First-principles data

Compound, Symmetry, Functional, Energy of formation [eV per atom]
Ca2Ge2As3P, C2, DFT-HSE06, -0.56
Li2BaTe2, I4/mmm, DFT-r2SCAN, -1.53
monoclinic ZnV3O(PO4)3, "P2_1, monoclinic", r2SCAN+U, -2.43
Sr4CuFe3O12, P4/mmm, r2SCAN+U, -2.05